Computed values

With GGA-PBEsol, we obtain for siderite (iron carbonate) (R-3c) ((11-20) plane strained biaxially by -1%) an electronic DOS in a window of about ±0.2 eV centered on the Fermi energy of 0.875 states/eV per atom, an electron spin polarization in an energy window around EF of -100 %, a largest on-site spin moment of 3.358 μB, an E(ε) − E(0) of 0.974 meV atom⁻¹ and an average in-plane stress (tensile positive) of -1.772 GPa. Measurements on unstrained FeCO3 (calcite type, R-3c) find an ordered moment of 5 μB (for Fe, neutron diffraction).
Calculations on IrCoAl2 (P4/mmm) (-1% [110] uniaxial strain) with GGA-PBE yield an electronic DOS in a window of about ±0.2 eV centered on the Fermi energy of 0.260 states/eV per atom, a mean magnitude of the group velocity on the Fermi surface of 4.812 10⁵ m/s, an electron spin polarization in an energy window around EF of 33.79 % and a largest on-site spin moment of 0.370 μB.
With GGA-PBEsol, we obtain for beta-LiAl (Fd-3m) an electronic DOS in a window of about ±0.2 eV centered on the Fermi energy of 0.198 states/eV per atom, a mean magnitude of the group velocity on the Fermi surface of 5.392 10⁵ m/s, a Voigt–Reuss–Hill shear modulus of 34.74 GPa, an isotropic Young's modulus in the Voigt–Reuss–Hill (VRH) scheme of 84.55 GPa, an elastic modulus C11 of 72.20 GPa and an elastic modulus C12 of 38.52 GPa.
Calculations on FeB-type titanium monosilicide (Pnma) (-0.75% [001] uniaxial strain) with GGA-PBE yield an electronic DOS in a window of about ±0.2 eV centered on the Fermi energy of 0.305 states/eV per atom, an E(ε) − E(0) of 0.771 meV atom⁻¹ and an applied uniaxial stress (σ > 0 for tension) of -2.070 GPa.
With DFT-LDA, we obtain for Al2Se2Te (R-3m) an electronic DOS in a window of about ±0.2 eV centered on the Fermi energy of 0.183 states/eV per atom.
Calculations on Sr2FeTaO6 (P4/mmm) with GGA-PBEsol yield an electronic DOS in a window of about ±0.2 eV centered on the Fermi energy of 0.268 states/eV per atom, an electron spin polarization in an energy window around EF of -46.22 % and a largest on-site spin moment of 3.031 μB.
Calculations on Ag2Pb (P6/mmm) with PW91 (remark: doubtful) yield an electronic DOS in a window of about ±0.2 eV centered on the Fermi energy of 0.348 states/eV per atom and a mean magnitude of the group velocity on the Fermi surface of 8.262 10⁵ m/s.
With GGA-PBEsol, we obtain for Cu3GaN (Pm-3m) (at 10 GPa) an electronic DOS in a window of about ±0.2 eV centered on the Fermi energy of 0.359 states/eV per atom.